First-principles data

A free-standing 2D crystal of Ca2CuO2Br2 was studied in PW91, where its work function Φ equals 5.5 eV.